According to DFT-r2SCAN, Nb₅W₄Cr [#123] has a bulk elastic modulus of 235 GPa.